DFT results

A Zn atom (neighbours O at 1.91, 1.98, 2.02 and 2.09 Å; H at 1.83 Å; nearest metal Zn at 2.87 Å; 1.83 Å from the defect) at interstitial H (charge 0; as H on metal; nearest metals Zn at 1.8 Å, Zn at 1.9 Å, Zn at 2.6 Å, Ga at 2.6 Å and Zn at 3.0 Å) in amorphous phase of In-Ga-Zn-O with 2:1:3 cation stoichiometry was studied in r2SCAN (remark: a learned potential made the glass; the structure isn't a minimum in HSE06; the isotropic part lacks core polarization; this form is never the stable one in HSE06), where its contact hyperfine coupling to the Zn-67 nucleus equals -23.3 MHz, its ⁶⁷Zn hyperfine principal value (smallest in magnitude) equals -9.3 MHz, its principal ⁶⁷Zn hyperfine coupling constant of intermediate magnitude equals -26.9 MHz and its principal ⁶⁷Zn hyperfine coupling constant of largest magnitude equals -33.8 MHz.
Within LAK on r²SCAN geometries, a Zn atom (neighbours O at 1.88, 1.92, 2.02 and 2.08 Å; H at 1.74 Å; nearest metal Zn at 2.71 Å; 1.74 Å from the defect) at interstitial H (charge 0; as H on metal; nearest metals Zn at 1.7 Å, Zn at 2.0 Å, In at 3.1 Å, Ga at 3.1 Å and Zn at 3.3 Å) in amorphous phase of In-Ga-Zn-O with 2:1:2 cation stoichiometry (remark: a learned potential made the glass; the structure isn't a minimum in HSE06; the isotropic part lacks core polarization; this form is never the stable one in HSE06) is found to have a contact hyperfine coupling to the Zn-67 nucleus of -53.6 MHz, a ⁶⁷Zn hyperfine principal value (smallest in magnitude) of -41.1 MHz, a principal ⁶⁷Zn hyperfine coupling constant of intermediate magnitude of -44.5 MHz and a principal ⁶⁷Zn hyperfine coupling constant of largest magnitude of -75.2 MHz.
Within HSE06 on r²SCAN geometries, a Zn atom (neighbours O at 1.93, 1.95 and 1.98 Å; nearest metal Zn at 2.85 Å; 1.58 Å from the defect) at an O vacancy (charge +1; the missing O was bonded to 1 In and 3 Zn; nearest metals Zn at 1.6 Å, In at 2.1 Å, Zn at 2.1 Å, Zn at 2.5 Å and Zn at 3.1 Å) in amorphous indium zinc oxide with an atomic In:Zn ratio of 1:3 (remark: not checked against measurements; a learned potential made the glass; it may ionize in a larger cell; the isotropic part lacks core polarization; this form is never the stable one in HSE06) is found to have a contact hyperfine coupling to the Zn-67 nucleus of 158 MHz, a ⁶⁷Zn hyperfine principal value (smallest in magnitude) of 150 MHz, a principal ⁶⁷Zn hyperfine coupling constant of intermediate magnitude of 151 MHz and a principal ⁶⁷Zn hyperfine coupling constant of largest magnitude of 172 MHz.
Within r2SCAN, a Zn atom (neighbours O at 1.90, 1.91, 2.05 and 2.07 Å; nearest metal Ga at 2.81 Å; 2.26 Å from the defect) at an O vacancy (charge +1; the missing O was bonded to 1 Ga and 2 Zn; nearest metals Ga at 1.6 Å, Zn at 1.8 Å, Zn at 2.3 Å, Ga at 3.1 Å and Ga at 3.5 Å) in amorphous Ga-Zn oxide (Ga:Zn = 1:1) (remark: not checked against measurements; a learned potential made the glass; the isotropic part lacks core polarization; this form is never the stable one in HSE06) is found to have a contact hyperfine coupling to the Zn-67 nucleus of -11.0 MHz, a ⁶⁷Zn hyperfine principal value (smallest in magnitude) of -9.8 MHz, a principal ⁶⁷Zn hyperfine coupling constant of intermediate magnitude of -10.4 MHz and a principal ⁶⁷Zn hyperfine coupling constant of largest magnitude of -12.9 MHz.
A Zn atom (neighbours O at 1.92, 1.97, 2.03, 2.10 and 2.37 Å; nearest metal Zn at 3.00 Å; 4.25 Å from the defect) at an O vacancy holding two H (charge +1; as unbonded H and H on metal; the missing O was bonded to 3 Ga; nearest metals Ga at 1.7 Å, Ga at 2.1 Å, Ga at 2.5 Å, Ga at 3.0 Å and Ga at 3.4 Å) in amorphous gallium zinc oxide with an atomic Ga:Zn ratio of 5:1 was studied in r2SCAN (remark: a learned potential made the glass; the isotropic part lacks core polarization; this form is never the stable one in HSE06), where its contact hyperfine coupling to the Zn-67 nucleus equals 5.9 MHz, its ⁶⁷Zn hyperfine principal value (smallest in magnitude) equals 5.2 MHz, its principal ⁶⁷Zn hyperfine coupling constant of intermediate magnitude equals 5.5 MHz and its principal ⁶⁷Zn hyperfine coupling constant of largest magnitude equals 6.9 MHz.
A Zn atom (neighbours O at 1.88 and 1.98 Å; H at 1.60 Å; nearest metal In at 2.74 Å; 1.6 Å from the defect) at an O vacancy holding one H (charge 0; as H on metal; the missing O was bonded to 2 In, 1 Ga and 1 Zn; nearest metals Zn at 1.6 Å, In at 2.1 Å, In at 2.7 Å, Ga at 3.2 Å and Zn at 3.5 Å) in a-InGaZnO4 (low density, 5.53 g/cc) was studied in r2SCAN (remark: not checked against measurements; a learned potential made the glass; the isotropic part lacks core polarization; this form is never the stable one in HSE06), where its contact hyperfine coupling to the Zn-67 nucleus equals -56.1 MHz, its ⁶⁷Zn hyperfine principal value (smallest in magnitude) equals -44.4 MHz, its principal ⁶⁷Zn hyperfine coupling constant of intermediate magnitude equals -55.2 MHz and its principal ⁶⁷Zn hyperfine coupling constant of largest magnitude equals -68.8 MHz.
Within LAK on r²SCAN geometries, a Zn atom (neighbours O at 1.89, 2.01 and 2.46 Å; nearest metal Zn at 2.87 Å; 1.51 Å from the defect) with the most spin in its sphere at an O vacancy holding one H (charge 0; as H on metal; the missing O was bonded to 4 Zn; nearest metals Zn at 1.5 Å, Zn at 2.3 Å, Zn at 2.9 Å, Zn at 3.1 Å and Zn at 3.2 Å) in amorphous phase of In-Ga-Zn-O with 1:1:4 cation stoichiometry (remark: not checked against measurements; a learned potential made the glass; it may ionize in a larger cell; the isotropic part lacks core polarization; this form is never the stable one in HSE06) is found to have a contact hyperfine coupling to the Zn-67 nucleus of 585 MHz, a ⁶⁷Zn hyperfine principal value (smallest in magnitude) of 575 MHz, a principal ⁶⁷Zn hyperfine coupling constant of intermediate magnitude of 577 MHz and a principal ⁶⁷Zn hyperfine coupling constant of largest magnitude of 605 MHz.
A Zn atom (neighbours O at 1.89, 2.01, 2.02, 2.07 and 2.41 Å; nearest metal Zn at 2.72 Å; 4.25 Å from the defect) at an O vacancy (charge +1; the missing O was bonded to 2 Ga and 1 Zn; nearest metals Ga at 1.6 Å, Zn at 2.6 Å, Ga at 2.7 Å, Ga at 2.9 Å and Ga at 3.1 Å) in amorphous phase of In-Ga-Zn-O with 1:2:1 cation stoichiometry was studied in HSE06 on r²SCAN geometries (remark: not checked against measurements; a learned potential made the glass; the isotropic part lacks core polarization; this form is never the stable one in HSE06), where its contact hyperfine coupling to the Zn-67 nucleus equals 8.6 MHz, its ⁶⁷Zn hyperfine principal value (smallest in magnitude) equals 8.0 MHz, its principal ⁶⁷Zn hyperfine coupling constant of intermediate magnitude equals 8.4 MHz and its principal ⁶⁷Zn hyperfine coupling constant of largest magnitude equals 9.2 MHz.
A Zn atom (neighbours O at 1.93, 1.94, 2.00 and 2.01 Å; nearest metal Zn at 2.95 Å; 4.66 Å from the defect) at an O vacancy (charge +1; the missing O was bonded to 1 Ga and 3 Zn; nearest metals Zn at 1.7 Å, Zn at 2.0 Å, Zn at 2.6 Å, Ga at 2.7 Å and Ga at 3.4 Å) in amorphous phase of In-Ga-Zn-O with 1:3:6 cation stoichiometry was studied in r2SCAN (remark: not checked against measurements; a learned potential made the glass; the isotropic part lacks core polarization; this form is never the stable one in HSE06), where its contact hyperfine coupling to the Zn-67 nucleus equals 7.3 MHz, its ⁶⁷Zn hyperfine principal value (smallest in magnitude) equals 6.9 MHz, its principal ⁶⁷Zn hyperfine coupling constant of intermediate magnitude equals 6.9 MHz and its principal ⁶⁷Zn hyperfine coupling constant of largest magnitude equals 8.2 MHz.
A Zn atom (neighbours O at 1.93, 1.98, 1.98 and 1.99 Å; nearest metal Zn at 2.89 Å; 4.16 Å from the defect) at interstitial H (charge 0; as H on metal; nearest metals Zn at 1.7 Å, Zn at 1.8 Å, Zn at 3.1 Å, Zn at 3.3 Å and Ga at 3.3 Å) in amorphous gallium zinc oxide with an atomic Ga:Zn ratio of 1:5 was studied in HSE06 on r²SCAN geometries (remark: a learned potential made the glass; the structure isn't a minimum in HSE06; the isotropic part lacks core polarization; this form is never the stable one in HSE06), where its contact hyperfine coupling to the Zn-67 nucleus equals -19.8 MHz, its ⁶⁷Zn hyperfine principal value (smallest in magnitude) equals -16.5 MHz, its principal ⁶⁷Zn hyperfine coupling constant of intermediate magnitude equals -20.4 MHz and its principal ⁶⁷Zn hyperfine coupling constant of largest magnitude equals -22.6 MHz.
A Zn atom (neighbours O at 1.87, 1.94 and 1.95 Å; nearest metal Zn at 2.98 Å; 2.09 Å from the defect) at an O vacancy (charge +1; the missing O was bonded to 1 Ga and 3 Zn; nearest metals Ga at 2.0 Å, Zn at 2.1 Å, Zn at 2.3 Å, Zn at 2.4 Å and Zn at 3.5 Å) in amorphous gallium zinc oxide with an atomic Ga:Zn ratio of 1:2 was studied in LAK on r²SCAN geometries (remark: not checked against measurements; a learned potential made the glass; the isotropic part lacks core polarization; this form is never the stable one in HSE06), where its contact hyperfine coupling to the Zn-67 nucleus equals 27.2 MHz, its ⁶⁷Zn hyperfine principal value (smallest in magnitude) equals 21.7 MHz, its principal ⁶⁷Zn hyperfine coupling constant of intermediate magnitude equals 25.2 MHz and its principal ⁶⁷Zn hyperfine coupling constant of largest magnitude equals 34.9 MHz.
A Zn atom (neighbours O at 1.94, 1.97, 2.00 and 2.14 Å; H at 1.97 Å; nearest metal Zn at 2.86 Å; 1.97 Å from the defect) at interstitial H (charge 0; as H on metal; nearest metals Zn at 1.8 Å, Zn at 2.0 Å, In at 2.2 Å, Zn at 3.1 Å and Zn at 3.1 Å) in amorphous In-Zn oxide (In:Zn = 1:2) was studied in HSE06 on r²SCAN geometries (remark: a learned potential made the glass; the structure isn't a minimum in HSE06; the isotropic part lacks core polarization; this form is never the stable one in HSE06), where its contact hyperfine coupling to the Zn-67 nucleus equals -35.9 MHz, its ⁶⁷Zn hyperfine principal value (smallest in magnitude) equals -31.6 MHz, its principal ⁶⁷Zn hyperfine coupling constant of intermediate magnitude equals -34.8 MHz and its principal ⁶⁷Zn hyperfine coupling constant of largest magnitude equals -41.5 MHz.
Within LAK on r²SCAN geometries, a Zn atom (neighbours O at 1.92, 1.94 and 2.05 Å; nearest metal Ga at 2.70 Å; 2.34 Å from the defect) at an O vacancy (charge +1; the missing O was bonded to 1 In, 1 Ga and 1 Zn; nearest metals In at 2.3 Å, Zn at 2.3 Å, Ga at 2.6 Å, Zn at 3.2 Å and Ga at 3.6 Å) in amorphous phase of In-Ga-Zn-O with 1:3:2 cation stoichiometry (remark: not checked against measurements; a learned potential made the glass; it may ionize in a larger cell; the isotropic part lacks core polarization; this form is never the stable one in HSE06) is found to have a contact hyperfine coupling to the Zn-67 nucleus of 188 MHz, a ⁶⁷Zn hyperfine principal value (smallest in magnitude) of 181 MHz, a principal ⁶⁷Zn hyperfine coupling constant of intermediate magnitude of 182 MHz and a principal ⁶⁷Zn hyperfine coupling constant of largest magnitude of 202 MHz.
A Zn atom (neighbours O at 1.92, 1.95, 2.07 and 2.12 Å; H at 1.79 Å; nearest metal In at 3.12 Å; 1.79 Å from the defect) at interstitial H (charge 0; as H on metal; nearest metals Zn at 1.7 Å, Zn at 1.8 Å, Zn at 3.0 Å, In at 3.6 Å and In at 3.7 Å) in amorphous phase of In-Ga-Zn-O with 3:1:2 cation stoichiometry was studied in HSE06 on r²SCAN geometries (remark: a learned potential made the glass; the structure isn't a minimum in HSE06; the isotropic part lacks core polarization; this form is never the stable one in HSE06), where its contact hyperfine coupling to the Zn-67 nucleus equals -94.0 MHz, its ⁶⁷Zn hyperfine principal value (smallest in magnitude) equals -76.0 MHz, its principal ⁶⁷Zn hyperfine coupling constant of intermediate magnitude equals -93.0 MHz and its principal ⁶⁷Zn hyperfine coupling constant of largest magnitude equals -114 MHz.
Within r2SCAN, a Zn atom (neighbours O at 1.94, 2.02 and 2.02 Å; nearest metal Zn at 2.88 Å; 1.87 Å from the defect) with the most spin in its sphere at an O vacancy (charge +1; the missing O was bonded to 2 In and 2 Zn; nearest metals Zn at 1.9 Å, Zn at 2.0 Å, In at 2.4 Å, In at 2.5 Å and Ga at 3.3 Å) in amorphous phase of In-Ga-Zn-O with 2:1:1 cation stoichiometry (remark: not checked against measurements; a learned potential made the glass; it may ionize in a larger cell; the isotropic part lacks core polarization; this form is never the stable one in HSE06) is found to have a contact hyperfine coupling to the Zn-67 nucleus of 355 MHz, a ⁶⁷Zn hyperfine principal value (smallest in magnitude) of 348 MHz, a principal ⁶⁷Zn hyperfine coupling constant of intermediate magnitude of 349 MHz and a principal ⁶⁷Zn hyperfine coupling constant of largest magnitude of 369 MHz.
Within r2SCAN, a Zn atom (neighbours O at 1.90, 1.98, 1.98 and 2.05 Å; nearest metal Zn at 2.93 Å; 2.38 Å from the defect) at interstitial H (charge 0; as H on metal; nearest metals Zn at 1.8 Å, Zn at 2.4 Å, Zn at 2.4 Å, Zn at 2.7 Å and Zn at 3.1 Å) in amorphous phase of In-Ga-Zn-O with 1:1:2 cation stoichiometry (remark: a learned potential made the glass; the isotropic part lacks core polarization; this form is never the stable one in HSE06) is found to have a contact hyperfine coupling to the Zn-67 nucleus of -14.6 MHz, a ⁶⁷Zn hyperfine principal value (smallest in magnitude) of -11.9 MHz, a principal ⁶⁷Zn hyperfine coupling constant of intermediate magnitude of -14.5 MHz and a principal ⁶⁷Zn hyperfine coupling constant of largest magnitude of -17.4 MHz.
Within r2SCAN, a Zn atom (neighbours O at 1.90, 1.95 and 2.09 Å; nearest metal Zn at 2.66 Å; 1.29 Å from the defect) with the most spin in its sphere at an O vacancy (charge +1; the missing O was bonded to 1 In and 3 Zn; nearest metals Zn at 1.3 Å, Zn at 1.7 Å, Zn at 2.3 Å, In at 2.6 Å and Zn at 3.3 Å) in amorphous indium zinc oxide with an atomic In:Zn ratio of 1:5 (remark: not checked against measurements; a learned potential made the glass; it may ionize in a larger cell; the isotropic part lacks core polarization; this form is never the stable one in HSE06) is found to have a contact hyperfine coupling to the Zn-67 nucleus of 257 MHz, a ⁶⁷Zn hyperfine principal value (smallest in magnitude) of 246 MHz, a principal ⁶⁷Zn hyperfine coupling constant of intermediate magnitude of 250 MHz and a principal ⁶⁷Zn hyperfine coupling constant of largest magnitude of 275 MHz.
A Zn atom (neighbours O at 1.97, 2.02, 2.02 and 2.05 Å; H at 1.78 Å; nearest metal Zn at 2.76 Å; 1.78 Å from the defect) at interstitial H (charge 0; as H on metal; nearest metals Zn at 1.8 Å, Zn at 1.9 Å, In at 2.1 Å, Zn at 2.1 Å and In at 3.2 Å) in amorphous phase of In-Ga-Zn-O with 5:1:6 cation stoichiometry was studied in r2SCAN (remark: a learned potential made the glass; the structure isn't a minimum in HSE06; the isotropic part lacks core polarization; this form is never the stable one in HSE06), where its contact hyperfine coupling to the Zn-67 nucleus equals -26.6 MHz, its ⁶⁷Zn hyperfine principal value (smallest in magnitude) equals -12.7 MHz, its principal ⁶⁷Zn hyperfine coupling constant of intermediate magnitude equals -30.4 MHz and its principal ⁶⁷Zn hyperfine coupling constant of largest magnitude equals -36.5 MHz.
A Zn atom (neighbours O at 1.86, 1.93 and 2.12 Å; nearest metal In at 2.89 Å; 1.92 Å from the defect) at an O vacancy (charge +1; the missing O was bonded to 2 In and 2 Zn; nearest metals Zn at 1.9 Å, In at 2.0 Å, In at 2.1 Å, Zn at 2.3 Å and Zn at 3.1 Å) in amorphous indium zinc oxide with an atomic In:Zn ratio of 1:1 was studied in r2SCAN (remark: not checked against measurements; a learned potential made the glass; it may ionize in a larger cell; the isotropic part lacks core polarization; this form is never the stable one in HSE06), where its contact hyperfine coupling to the Zn-67 nucleus equals 112 MHz, its ⁶⁷Zn hyperfine principal value (smallest in magnitude) equals 103 MHz, its principal ⁶⁷Zn hyperfine coupling constant of intermediate magnitude equals 107 MHz and its principal ⁶⁷Zn hyperfine coupling constant of largest magnitude equals 124 MHz.